First-principles data

At the GGA-PBEsol level, AlCo$_{2}$Zr [Pm-3m] shows a density of states within about 0.4 eV of the Fermi energy of 0.747 states/eV per atom, a spin polarization ratio near the Fermi energy of 7.85 %, a maximum site-projected spin moment of 0.512 Bohr magnetons, an energy difference ΔE with respect to the Fm-3m ordered configuration of 108.1 meV/atom, a Hill shear modulus of 58.04 GPa and a Hill-averaged Young's modulus of 155.0 GPa.
According to GGA-PBEsol, CuPd$_{6}$Nb [Amm2] (+3% biaxial strain parallel to (010)) has a density of states within about 0.4 eV of the Fermi energy of 0.763 states/eV per atom, a strain energy per atom of 26.87 meV/atom and a mean biaxial stress (tension positive) of 9.551 GPa.
According to N12, ordered ZrTa$_{2}$MoSi$_{1.5}$Ge$_{0.5}$ [C2] has a density of states within about 0.4 eV of the Fermi energy of 0.715 states/eV per atom.
According to r2SCAN meta-GGA, Y$_{6}$AsBi$_{3}$Sb$_{2}$ [C2] (+3% strain along [100], no Poisson relaxation) has a density of states within about 0.4 eV of the Fermi energy of 0.125 states/eV per atom, a strain energy per atom of 8.827 meV/atom and a uniaxial normal stress (compression negative) of 3.132 GPa.
According to r2SCAN meta-GGA, LiSe$_{2}$ [Pa-3] has a density of states within about 0.4 eV of the Fermi energy of 0.871 states/eV per atom.
At the BEEF-vdW level, Au$_{7}$V$_{5}$ [C2/m] shows a density of states within about 0.4 eV of the Fermi energy of 0.988 states/eV per atom, a spin polarization ratio near the Fermi energy of 15.21 % and a maximum site-projected spin moment of 1.737 Bohr magnetons.
At the BEEF-vdW level, Mo$_{5}$CrTa$_{6}$ [Immm] shows a density of states within about 0.4 eV of the Fermi energy of 0.843 states/eV per atom.
According to GGA-PBEsol, Zn$_{3}$Pb$_{3}$S$_{2}$Te$_{4}$ [P4mm] (at the lattice parameters of Pb$_{3}$Cd$_{3}$S$_{2}$Te$_{4}$) has a density of states within about 0.4 eV of the Fermi energy of 0.297 states/eV per atom.
According to r2SCAN meta-GGA, CoIrZr$_{2}$ [R-3m] (at the lattice parameters of Ti$_{2}$IrCo) has a density of states within about 0.4 eV of the Fermi energy of 0.475 states/eV per atom and a maximum site-projected spin moment of 1.349 Bohr magnetons.
According to r2SCAN meta-GGA, Ru$_{2}$CaBa$_{3}$Se$_{9}$ [P-3m1] has a density of states within about 0.4 eV of the Fermi energy of 0.813 states/eV per atom.
At the vdW-DF3-opt2 level, AuSeO3 [P21/m] shows a density of states within about 0.4 eV of the Fermi energy of 0.363 states/eV per atom.
At the GGA-PBEsol level, Pd$_{7}$Ge$_{2}$Si$_{2}$ [P3m1] shows a density of states within about 0.4 eV of the Fermi energy of 0.340 states/eV per atom.
At the TM level, CrRuTlO$_{6}$ [P312] shows a density of states within about 0.4 eV of the Fermi energy of 0.558 states/eV per atom, a spin polarization ratio near the Fermi energy of 45.46 % and a maximum site-projected spin moment of 2.071 Bohr magnetons.
According to MS-B86bl, TiNb$_{2}$Ba$_{3}$O$_{9}$ [P-3m1] has a density of states within about 0.4 eV of the Fermi energy of 0.238 states/eV per atom.
According to r²SCAN-L, In$_{3}$S$_{4}$ [Fd-3m] (-0.5% uniaxial deformation along [001]) has a density of states within about 0.4 eV of the Fermi energy of 0.345 states/eV per atom.
According to DFT-LDA, ordered Ta$_{1.5}$Nb$_{0.5}$Mo [I4/mmm] has a density of states within about 0.4 eV of the Fermi energy of 0.996 states/eV per atom.
At the HSE06+D3(BJ) level, Nb$_{3}$TiSSe$_{7}$ [P3m1] shows a density of states within about 0.4 eV of the Fermi energy of 0.416 states/eV per atom.
According to r2SCAN meta-GGA, Mo$_{5}$TaTi$_{2}$ [P4$_{2}$/mmc] has a density of states within about 0.4 eV of the Fermi energy of 1.039 states/eV per atom.
At the MS-B86bl level, NiCoFe$_{10}$ [P-1] shows a density of states within about 0.4 eV of the Fermi energy of 0.613 states/eV per atom, a spin polarization ratio near the Fermi energy of -31.54 % and a maximum site-projected spin moment of 2.678 Bohr magnetons.
According to GGA-PBEsol, InBa$_{2}$Te$_{4}$ [P2$_{1}$/m] (+1% biaxial strain parallel to (001)) has a density of states within about 0.4 eV of the Fermi energy of 0.086 states/eV per atom, a strain energy per atom of 1.060 meV/atom and a mean biaxial stress (tension positive) of 0.484 GPa.
At the r²SCAN+rVV10 level, Nb3SnS5Se3 [P3m1] (at 1.5 GPa) shows a density of states within about 0.4 eV of the Fermi energy of 0.478 states/eV per atom.
At the HISS level, Fe3B [I-42m] shows a density of states within about 0.4 eV of the Fermi energy of 0.246 states/eV per atom, a spin polarization ratio near the Fermi energy of -33.03 % and a maximum site-projected spin moment of 2.994 Bohr magnetons.
According to r2SCAN meta-GGA, anticotunnite Mg$_{2}$Si (+1.6% uniaxial deformation along [001]) has a density of states within about 0.4 eV of the Fermi energy of 0.173 states/eV per atom, a strain energy per atom of 1.909 meV/atom and a uniaxial normal stress (compression negative) of 1.949 GPa.
According to PBEsol+SOC, LaCuSb2O7Cl [P4/mmm] (remark: doubtful: the average over energy may be far from the value at the Fermi level itself, and can even change the other way) has a density of states within about 0.4 eV of the Fermi energy of 0.477 states/eV per atom.